Calculated properties

At the DFT-r2SCAN level, PtGeTe(0 0 1) in P2₁3 (12.5 Å film) shows a work function φ of 4.80 eV. At the DFT-r2SCAN level, cadmium replacing zinc in SrCaZnPAs in Cmc2₁ (1 in 6) shows a unit-cell parameter a of 4.242 Å, a b lattice parameter of 16.67 Å, a c lattice constant of 6.890 Å, an average of the 4 shortest interatomic distances from the doping site of 2.677 Å and a ΔV/V (per-atom volumes) of 1.232 %. At the WC level, FeAuSb₄(1 1 0) in P2/m (6.3 Å film) shows a work function φ of 4.45 eV. At the DFT-r2SCAN level, cerium at a substitutional site in tungsten in Im3̄m (1 in 32) shows a unit-cell parameter a of 3.181 Å, an average of the 8 shortest interatomic distances from the doping site of 2.777 Å and a ΔV/V (per-atom volumes) of 1.203 %. At the DFT-HSE06 level, Cs4Bi2O5 in Cm (remark: doubtful: two programs disagree under PBEsol) shows a CBM effective mass of 1.24 m0. According to r2SCAN+D3(BJ)-ATM, oxygen replacing boron in SrRh₂B₂ in Fddd (1 in 12) has a ΔE_sub of -0.47 eV. At the DFT-r2SCAN level, phosphorus replacing selenium in Zr₅Pb₃Se in P6₃/mcm (1 in 4) shows a ΔE_sub of -0.34 eV. At the vdW-DF2 level, neutral antisite antimony on the germanium sublattice (site 2 of 2) in La₈Ge₅Sb in I4̄ (28-atom cell) shows a D(E) averaged from about 0.4 eV below to about 0.4 eV above EF of 0.735 states/eV per atom. At the DFT-PBEsol level, Hf₂Mn₃Ga in R3̄m shows a D(E) averaged from about 0.4 eV below to about 0.4 eV above EF of 1.111 states/eV per atom. According to DFT-r2SCAN, manganese replacing ruthenium in Mg₂RuGa in P6₃/mmc (1 in 8) (remark: doubtful) has a ΔE_sub of 0.94 eV. At the revPBE0 level, a neutral native iron interstitial in BaFeS₂O₈ in P3̄ (36-atom cell) shows a theoretical maximum gap around the Fermi energy of 4.524 eV, a theoretical HOMO-LUMO gap of 4.524 eV, a net spin magnetic moment per cell of 16 Bohr magnetons and a largest on-site spin moment of 3.599 Bohr magnetons. According to DFT-r2SCAN, Co substituting for Ir in Sc2IrAg in P4/mmm (1 in 8) has a D(E) averaged from about 0.4 eV below to about 0.4 eV above EF of 0.592 states/eV per atom. According to SevenNet-l3i5 (machine-learned potential), NaAgF₂ in C2/m has a bulk modulus B of 37 GPa. According to DFT-r2SCAN, HfZr9Ga6O2 in P1 (far pair) has a shortest Hf–Hf distance of 5.312 Å. At the DFT-HSE06 level, TaPtSi in Pnma shows a theoretical E_gap of 0.00 eV. At the DFT (LDA) level, marcasite-type cobalt diselenide shows a D(E) averaged from about 0.4 eV below to about 0.4 eV above EF of 0.719 states/eV per atom. According to DFT-PBEsol, Rh₃Ni(1 0 0) in I4/mmm (3.7 Å film) has a mean nearest-neighbour distance of 2.491 Å, a slab thickness d between the centres of the outermost atoms of 1.765 Å and a minimum atomic pair distance r_min of 2.486 Å. According to DFT-r2SCAN, a (101̄0) surface slab of Co₂Ni₂Cu (about 8 Å thick (on the ordered crystal's own axes)) has a D(E) averaged from about 0.2 eV below to about 0.2 eV above EF of 0.836 states/eV per atom, a spin polarization ratio near the Fermi energy of -64.21 % and a largest on-site spin moment of 2.113 Bohr magnetons. According to AM05, a neutral Ga vacancy in ZrNi4Ga in F-43m (24-atom cell) has a D(E) averaged from about 0.4 eV below to about 0.4 eV above EF of 0.832 states/eV per atom. At the DFT-r2SCAN level, Sr5Au2Ga in Fmmm shows a unit-cell parameter a of 11.83 Å, a b lattice parameter of 11.85 Å and a c lattice constant of 15.53 Å. According to SevenNet-l3i5 (machine-learned potential), antimony replacing magnesium in MgZn₅SeTe₅ in P3m1 (1 in 4) has a ΔE_sub of 2.68 eV. According to DFT-r2SCAN, a neutral interstitial carbon atom in Ru₃Co in P6̄m2 (36-atom cell) (remark: doubtful) has a net spin magnetic moment per cell of 13.42 Bohr magnetons. According to DFT (LDA), the (10-10) surface of SrMg2Ag2Sn2 in R-3m (4.1 Å film) has a work function φ of 3.39 eV. According to DFT-PBEsol, neutral antisite tungsten on the zirconium sublattice in ZrWTi₃C₅ in R3m (40-atom cell, from the pure elements) has a formation enthalpy of 1.05 eV. According to DFT-PBEsol, Mn3FeB3C in Pm has a bulk modulus B of 310 GPa. According to DFT-r2SCAN, KAuTe₂ in P4/mbm has a CBM effective mass of 0.59 m0. At the DFT-HSE06 level, L10 VRh(1 0 1) (10.8 Å film) (remark: doubtful: the cells may differ in a second way, such as a distortion that only some of them made, so their differences needn't come from the stated change) shows a D(E) averaged from about 0.2 eV below to about 0.2 eV above EF of 0.617 states/eV per atom. At the DFT-r2SCAN level, Hf₈Co₄CuRh₃ in I4/mmm shows a spin polarization ratio near the Fermi energy of 27.47 %, a largest on-site spin moment of 1.541 Bohr magnetons and an energy of mixing ΔE_mix (reference states: Hf₂CoRh and Hf₂CoCu, both in space group P4/mmm) of -71.86 meV atom⁻¹. According to BEEF-vdW, neutral antisite tungsten on the germanium sublattice (next to 4 Mo, 5 Si and 1 W) in W₂MoGe₂Si₄ in I4mm (36-atom cell) has a D(E) averaged from about 0.4 eV below to about 0.4 eV above EF of 0.271 states/eV per atom. According to vdW-DF3-opt1, Ti₃MoCu₂(1 0 1) in P4/mmm (11.8 Å film) has a work function φ of 4.28 eV. At the DFT-PBEsol level, Mg₂Sc₂Ag₃(0001) in R3̄m (14.2 Å film) shows a surface energy per unit area of 0.83 J m⁻². According to DFT-PBEsol, a neutral strontium monovacancy in Sr₂Zn₄GaSn₃ in P4̄m2 (30-atom cell) has a D(E) averaged from about 0.4 eV below to about 0.4 eV above EF of 0.316 states/eV per atom.